Simulation summary

| formula | case | theory | remark | log10 of the reaction probability per collision from the gas (300 °C, if the layer doesn't block it) |
|---|---|---|---|---|
| the reaction MoO2(acac)2* → MoO2(CH3C(O)CHC(CH2)O)(acac)* + H* on Mo(321) precovered with 5.4 CH3 per nm² | 1.67 nm² cell, acac: acetylacetonate | harmonic transition-state theory on rev-vdW-DF2 | this method missed its lab check on clean surfaces' barriers; a stray imaginary mode, so a lower structure may lie near; the layer rearranges into a higher form than its reference, and a lower one may exist; the search may have missed a lower arrangement of the layer; may be too fast, as any rise to the separated fragments isn't counted | 0.0 |